Calculated properties

r²SCAN run on AgFeS2 (I-42d) finished: max. atomic moment = 3.39 μ_B, saturation magnetisation μ_0M_s = 0.00 T
r²SCAN+U run on BeMnCl4 (Cmcm) finished: max. atomic moment = 4.47 μ_B, saturation magnetisation μ_0M_s = 0.00 T, ferromagnetic stabilization energy relative to the lowest competing magnetic order = -1.8 meV per magnetic atom
r²SCAN+rVV10 run on NiMn2S3 (P63/mcm) finished: max. atomic moment = 4.22 μ_B, saturation magnetisation μ_0M_s = 0.00 T, ferromagnetic stabilization energy relative to the lowest competing magnetic order = -22 meV per magnetic atom
r²SCAN run on Y2MnCoSi2 (P4/nmm) finished: max. atomic moment = 3.52 μ_B, saturation magnetisation μ_0M_s = 0.00 T, abs((N_↑ − N_↓)/(N_↑ + N_↓)) at EF = 0.0 %, ferromagnetic stabilization energy relative to the lowest competing magnetic order = -83.9 meV per magnetic atom
r²SCAN run on GdMn2 (Cmcm) finished: max. atomic moment = 7.54 μ_B, saturation magnetisation μ_0M_s = 0.89 T, abs((N_↑ − N_↓)/(N_↑ + N_↓)) at EF = 28 %, ferromagnetic stabilization energy relative to the lowest competing magnetic order = -287 meV per magnetic atom [lab value: GdMn2 (MgCu2 type, Fd-3m): saturation magnetisation 0.2 T (0 K)]
r²SCAN+U+rVV10 run on RbMnO2 (P21/m) finished: max. atomic moment = 3.26 μ_B, saturation magnetisation μ_0M_s = 0.00 T, ferromagnetic stabilization energy relative to the lowest competing magnetic order = -52 meV per magnetic atom
r²SCAN+U run on RbCoO2 (I-42d) finished: max. atomic moment = 2.73 μ_B, saturation magnetisation μ_0M_s = 0.00 T, ferromagnetic stabilization energy relative to the lowest competing magnetic order = -298.3 meV per magnetic atom
r²SCAN run on Ba4AgCu2InO8 (I4/mmm) finished: max. atomic moment = 0.42 μ_B, saturation magnetisation μ_0M_s = 0.00 T, ferromagnetic stabilization energy relative to the lowest competing magnetic order = -51 meV per magnetic atom
GGA-PBE run on AgIrF8 (P4212) finished: max. atomic moment = 1.14 μ_B, saturation magnetisation μ_0M_s = 0.00 T, abs((N_↑ − N_↓)/(N_↑ + N_↓)) at EF = 0.0 %, ferromagnetic stabilization energy relative to the lowest competing magnetic order = -2 meV per magnetic atom
r²SCAN+rVV10 run on Li2Mn3Te4 (C2/m) finished: max. atomic moment = 4.51 μ_B, saturation magnetisation μ_0M_s = 0.00 T, ferromagnetic stabilization energy relative to the lowest competing magnetic order = -191 meV per magnetic atom
r²SCAN+rVV10 run on FeO(OH) (Pca21) finished: max. atomic moment = 3.76 μ_B, saturation magnetisation μ_0M_s = 0.00 T, ferromagnetic stabilization energy relative to the lowest competing magnetic order = -255 meV per magnetic atom [lab value: FeO(OH) (α (goethite), Pnma): ordered moment 4 μB (for Fe); FeO(OH) (goethite, Pnma): saturation magnetisation 0.0025 T (weak moment from uncompensated spins at vacancies)]
r²SCAN run on CrVF6 (R-3) finished: max. atomic moment = 2.43 μ_B, saturation magnetisation μ_0M_s = 0.61 T, ferromagnetic stabilization energy relative to the lowest competing magnetic order = 2.7 meV per magnetic atom